crystal	system	theory	aperture widening (avg. in-plane shift of nearest atoms away from guest) [angstrom]	maximum displacement of the membrane atoms [angstrom]	sheet distortion energy ΔE_dist [eV]	net spin magnetic moment μ_s [μ_B]
one H2O molecule on free-standing pristine hexagonal bilayer SiO2	at the transition state for passing through	r2SCAN+rVV10	0.01	0.11	0.11	0.00